Calculated properties

Q: What does r2SCAN give for Pd3PtAu2 [Cmmm]?
A: The states at Fermi level with spin-orbit coupling is 1.05 per eV per atom.

Task: estimate the r2SCAN result for Ba2Rh4Sn3Sb [P-4m2, #115].
Answer: states at Fermi level with spin-orbit coupling 0.62 per eV per atom

Task: estimate the r2SCAN result for Pd2Au [I4/mmm, #139].
Answer: states at Fermi level with spin-orbit coupling 1.13 per eV per atom

Q: What does r2SCAN give for TaRhPdPt [I-4m2, #119]?
A: The states at Fermi level with spin-orbit coupling is 0.55 per eV per atom.